Formula, Space group, Case, Functional, Result
Cd2HfSnO6, P21/c, -, r2SCAN, "ρ 8.349 g/cm3; mean nearest-neighbour distance 2.108 Å; lattice constant a 5.494 Å; cell length b 5.637 Å; unit-cell parameter c 9.653 Å; ∠(a, c) of the conventional cell 124.7 °"
As₂HfNi, -, "film with its surfaces parallel to the (100) planes, about 10 Å thick, orientation given in the ordered crystal's axes, with bismuth in place of the outermost arsenic", r2SCAN, average DOS within approximately ±0.2 eV of the Fermi level 0.610 states/eV per atom